Simulation summary

1. rhombohedral NbLi2Br6 (#148): r²SCAN+rVV10 electron density of states mass 2.1 m_e, effective density of conduction states at 300 K 7.6e+19 per cm³, distance to the next conduction band of its spin 0.10 eV, distance to the conduction bottom of the other spin 0.49 eV, hole mass 3.6 m_e, hole density of states mass 3.5 m_e
2. orthorhombic Nb3O7F (#62): r2SCAN electron density of states mass 1.3 m_e, effective density of conduction states at 300 K 3.7e+19 per cm³, distance to the next conduction band 0.00 eV, hole mass 3.2 m_e, hole density of states mass 5.7 m_e, effective density of valence states at 300 K 3.5e+20 per cm³
3. triclinic Ti3CrLa3O12 (#1): r²SCAN+U electron density of states mass 2.6 m_e, effective density of conduction states at 300 K 1e+20 per cm³, distance to the next conduction band of its spin 0.22 eV, hole mass 11 m_e, hole density of states mass 15 m_e, effective density of valence states at 300 K 1.5e+21 per cm³
4. Li3Co3MnO8 (C2/m): r²SCAN+U electron density of states mass 3.3 m_e, effective density of conduction states at 300 K 1.5e+20 per cm³, distance to the next conduction band of its spin 0.32 eV, hole mass 5.2 m_e, hole density of states mass 9.3 m_e, effective density of valence states at 300 K 7.1e+20 per cm³
5. trigonal ThInLiCl6 (#163): r²SCAN+rVV10 electron density of states mass 25 m_e, effective density of conduction states at 300 K 3.2e+21 per cm³, distance to the next conduction band 0.00 eV, hole mass 1.1 m_e, hole density of states mass 1.1 m_e, effective density of valence states at 300 K 2.7e+19 per cm³
6. monoclinic CuK2Si4O10 (#11): r2SCAN electron density of states mass 26 m_e, effective density of conduction states at 300 K 3.3e+21 per cm³, distance to the next conduction band of its spin 0.00 eV, hole density of states mass 19 m_e, effective density of valence states at 300 K 2e+21 per cm³, distance to the next valence band of its spin 0.00 eV
7. Pu2PoO6 (P-3m1): r2SCAN electron density of states mass 26 m_e, effective density of conduction states at 300 K 3.2e+21 per cm³, distance to the next conduction band of its spin 0.00 eV, hole mass 7.8 m_e, hole density of states mass 6.8 m_e, effective density of valence states at 300 K 4.5e+20 per cm³
8. triclinic C19H12O2S (#2): r²SCAN+rVV10 electron density of states mass 7.3 m_e, effective density of conduction states at 300 K 5e+20 per cm³, distance to the next conduction band 0.21 eV, hole mass 2.5 m_e, hole density of states mass 4.4 m_e, effective density of valence states at 300 K 2.3e+20 per cm³
9. monoclinic trimagnesium diarsenate (#14): r2SCAN electron density of states mass 0.46 m_e, effective density of conduction states at 300 K 7.9e+18 per cm³, distance to the next conduction band 1.75 eV, hole mass 8.9 m_e, hole density of states mass 20 m_e, effective density of valence states at 300 K 2.2e+21 per cm³
10. trigonal AgKTeCl6 (#149): r²SCAN+rVV10 electron density of states mass 3.5 m_e, effective density of conduction states at 300 K 1.7e+20 per cm³, distance to the next conduction band 0.10 eV, hole mass 8.0 m_e, hole density of states mass 11 m_e, effective density of valence states at 300 K 9.2e+20 per cm³
11. triclinic Ga2HgTeS3 (#1): r²SCAN+rVV10 electron density of states mass 0.20 m_e, effective density of conduction states at 300 K 2.2e+18 per cm³, distance to the next conduction band 1.53 eV, hole mass 0.67 m_e, hole density of states mass 1.0 m_e, effective density of valence states at 300 K 2.6e+19 per cm³
12. Ba2SrWO6 (I4/m): r2SCAN electron density of states mass 1.6 m_e, effective density of conduction states at 300 K 4.9e+19 per cm³, distance to the next conduction band 0.84 eV, hole mass 5.2 m_e, hole density of states mass 14 m_e, effective density of valence states at 300 K 1.3e+21 per cm³
13. monoclinic Ca3Fe3As4O16 (#14): r²SCAN+U electron density of states mass 0.50 m_e, effective density of conduction states at 300 K 8.9e+18 per cm³, distance to the next conduction band of its spin 0.20 eV, hole density of states mass 24 m_e, effective density of valence states at 300 K 2.9e+21 per cm³, distance to the next valence band of its spin 0.00 eV
14. VO2 (Imm2): r²SCAN+U electron density of states mass 8.6 m_e, effective density of conduction states at 300 K 6.3e+20 per cm³, distance to the next conduction band of its spin 0.15 eV, hole mass 7.5 m_e, hole density of states mass 11 m_e, effective density of valence states at 300 K 8.8e+20 per cm³
15. monoclinic Na6Cl5F (#12): r2SCAN electron density of states mass 0.44 m_e, effective density of conduction states at 300 K 7.4e+18 per cm³, distance to the next conduction band 2.21 eV, hole mass 3.5 m_e, hole density of states mass 5.3 m_e, effective density of valence states at 300 K 3.1e+20 per cm³
16. rhombohedral Ba3Al2H6P6O18 (#148): r2SCAN electron density of states mass 1.3 m_e, effective density of conduction states at 300 K 3.6e+19 per cm³, distance to the next conduction band 0.74 eV, hole mass 5.6 m_e, hole density of states mass 4.4 m_e, effective density of valence states at 300 K 2.3e+20 per cm³